Task: estimate the r2SCAN meta-GGA result for the Mössbauer hyperfine parameters of 197Au in Ga2AuRh3 (P4/mmm).
Answer: ΔEQ(Au) 0.45 mm/s, zz component of the Au electric-field-gradient tensor in its principal axis system 4.28 ×10²¹ V/m² and (Vxx − Vyy)/Vzz at the Au site 0.00

Q: What does r2SCAN meta-GGA give for ZnAu2Ca5 (I4/mcm)?
A: The zz component of the Au electric-field-gradient tensor in its principal axis system is -10.4 ×10²¹ V/m², the (Vxx − Vyy)/Vzz at the Au site is 0.20, the magnitude of CQ(Au) is 138 MHz and the highest Au NQR frequency is 69.6 MHz.

Q: What does r2SCAN meta-GGA give for the 197Au Mössbauer spectrum of CaMgAuIn (Cmc21)?
A: The ΔEQ(Au) is 2.26 mm/s, the zz component of the Au electric-field-gradient tensor in its principal axis system is 21.3 ×10²¹ V/m² and the (Vxx − Vyy)/Vzz at the Au site is 0.02.

Task: estimate the r2SCAN meta-GGA result for MgIrO4 (Pnc2).
Answer: N(EF) including spin-orbit coupling 0.17 per eV per atom

Task: estimate the r2SCAN meta-GGA result for the 197Au Mössbauer spectrum of Zr4PdAu (Cmmm).
Answer: ΔEQ(Au) -2.09 mm/s, zz component of the Au electric-field-gradient tensor in its principal axis system -19.7 ×10²¹ V/m² and (Vxx − Vyy)/Vzz at the Au site 0.08

Q: What does r²SCAN with spin–orbit coupling give for AlMnAu2 (P4/mmm)?
A: The orbital moment of Mn for c-axis magnetisation is -0.008 Bohr magnetons and the orbital magnetic moment of manganese with spins along [110] is -0.009 Bohr magnetons.

Q: What does r2SCAN meta-GGA give for a neutral Ti-site vacancy in SnTiO4 (Cmmm) (Ti-rich conditions)?
A: The ΔEf is 15.14 eV.

Task: estimate the r2SCAN meta-GGA result for the Mössbauer hyperfine parameters of 197Au in Al2Au2Sc (I4/mmm).
Answer: ΔEQ(Au) -2.12 mm/s, zz component of the Au electric-field-gradient tensor in its principal axis system -20.0 ×10²¹ V/m² and (Vxx − Vyy)/Vzz at the Au site 0.00

Q: What does r2SCAN meta-GGA give for sapphire (alumina)?
A: The % of total integrated Raman intensity in the dominant peak is 49, the differential Raman cross section per unit volume of the strongest line is 2.5 ×10⁻⁹ per cm per sr and the Raman efficiency (total) is 5.2 ×10⁻⁹ per cm per sr.

Task: estimate the r2SCAN meta-GGA result for SnAu2Ba (R-3m).
Answer: visible light transmittance of a 10 nm film 47 %

Task: estimate the r²SCAN with spin–orbit coupling result for KFeC2O6 (R-3).
Answer: magnetocrystalline anisotropy energy 0.018 meV per magnetic atom

Task: estimate the r²SCAN+rVV10 with HSE06 band edges result for the hexagonal CuS(0001)/cubic CdS(110) interface (remark: this method failed a lab check: a barrier's change between two metals on one substrate).
Answer: ΦBn 0.82 eV and ΦBp 1.29 eV

Q: What does r²SCAN with spin–orbit coupling give for IrPdBa2O6 (I4/m)?
A: The MAE/V is 13.2 MJ/m³ and the magnetocrystalline anisotropy energy is 12 meV per magnetic atom.

Q: What does r²SCAN+U+rVV10 give for Mn2K2Br7 (P-1)?
A: The magnetic moment per atom is 0.00 Bohr magnetons per atom.

Task: estimate the r2SCAN meta-GGA result for Al4Au3IrY2 (P-4m2).
Answer: zz component of the Ir electric-field-gradient tensor in its principal axis system -16.0 ×10²¹ V/m², (Vxx − Vyy)/Vzz at the Ir site 0.00, magnitude of CQ(Ir) 316 MHz and highest Ir NQR frequency 158 MHz

Q: What does r²SCAN+rVV10 give for SrF (P4/nmm)?
A: The ρλ figure of merit along the worst transport axis is 480 ×10⁻¹⁶ Ω m².

Task: estimate the r2SCAN meta-GGA result for V2CuSe2S2 (F-43m).
Answer: spin polarization of the density of states at the Fermi level 86 %

Task: estimate the r²SCAN with spin–orbit coupling result for Ru5Cr (Amm2).
Answer: MAE/V 0.12 MJ/m³ and magnetocrystalline anisotropy energy 0.062 meV per magnetic atom

Q: What does r2SCAN meta-GGA give for the 193Ir Mössbauer spectrum of PbMnIrO6 (P-31c)?
A: The ΔEQ(Ir) is 1.82 mm/s, the zz component of the Ir electric-field-gradient tensor in its principal axis system is 11.8 ×10²¹ V/m² and the (Vxx − Vyy)/Vzz at the Ir site is 0.00.

Q: What does r²SCAN+U give for Mo3YLiO8 (P3m1)?
A: The Li c-axis RMS displacement at 298 K is 0.079 Å, the r.m.s. amplitude of thermal vibration of Li transverse to the c-axis at T = 298 K is 0.113 Å, the Y c-axis RMS displacement at 298 K is 0.072 Å, the r.m.s. amplitude of thermal vibration of Y transverse to the c-axis at T = 298 K is 0.077 Å, the Mo c-axis RMS displacement at 298 K is 0.070 Å and the r.m.s. amplitude of thermal vibration of Mo transverse to the c-axis at T = 298 K is 0.071 Å.

Q: What does r2SCAN meta-GGA give for In4AuCa (Cmcm)?
A: The magnitude of CQ(Au) is 46.5 MHz and the highest Au NQR frequency is 23.4 MHz.

Q: What does r2SCAN meta-GGA give for PdZr on amorphous SiO2 (remark: a learned potential made the glass)?
A: The unrelaxed W_sep is 1.827 J/m².

Q: What does r²SCAN with HSE06 band edges give for a Zr-on-Sc substitution in InScCu2O4 (P-3m1) (in the growth limit that most favours this defect) (remark: further charges may be stable)?
A: The defect formation energy of the +1 charge state for EF at the valence band edge is -0.26 eV.

Task: estimate the r²SCAN with HSE06 band edges result for an As-on-Te substitution in Ba3Te2O9 (P6_3/mmc) (in the growth limit that most favours this defect) (remark: further charges may be stable).
Answer: midgap formation energy 1.83 eV

Task: estimate the r²SCAN with HSE06 band edges result for a Ge-on-Mg antisite in MgGe2O5 (P-1) (in the growth limit that most favours this defect) (remark: further charges may be stable).
Answer: midgap formation energy 0.13 eV

Task: estimate the r²SCAN with HSE06 band edges result for an Al-on-Ge substitution in triclinic CaGe2O5 (Wyckoff position 1a at (0, 0, 0), chemical potentials most favourable to the defect) (remark: further charges may be stable).
Answer: defect formation energy of the 0 charge state for EF at the valence band edge 1.45 eV

Q: What does r2SCAN meta-GGA give for Cr4AuS8 (F-43m)?
A: The K/G is 3.85.

Task: estimate the HSE06 with spin–orbit coupling result for holes in Cu2ZnSnSe4 (I-42m).
Answer: Seebeck coefficient α for a doping density of 1e+18/cm³ at room temperature 482 μV/K, Seebeck coefficient α for a doping density of 1e+19/cm³ at room temperature 290 μV/K, Seebeck coefficient α for a doping density of 1e+20/cm³ at room temperature 130 μV/K and Seebeck coefficient α for a doping density of 1e+21/cm³ at room temperature 54 μV/K

Task: estimate the r²SCAN with spin–orbit coupling result for TiVN2 (P4/mmm).
Answer: MAE/V 0.013 MJ/m³ and magnetocrystalline anisotropy energy 0.0031 meV per magnetic atom

Task: estimate the r²SCAN with spin–orbit coupling result for valence-band holes in sodium aluminium diphosphate (NaAlP2O7) (P2_1/c).
Answer: peak τ-scaled power factor σS²/τ at 600 K 13 ×10¹⁰ W/(m K² s) and peak τ-scaled power factor σS²/τ at 900 K 14 ×10¹⁰ W/(m K² s)

Q: What does r2SCAN meta-GGA give for Zn2Pt3Sr (P6/mmm)?
A: The zz component of the Pt electric-field-gradient tensor in its principal axis system is -25.6 ×10²¹ V/m² and the (Vxx − Vyy)/Vzz at the Pt site is 0.17.

Task: estimate the r²SCAN+rVV10 result for FeVSe3 (P21).
Answer: E_hull 71 meV per atom, cohesive energy of the solid 4.22 eV/atom and density 5.33 g cm⁻³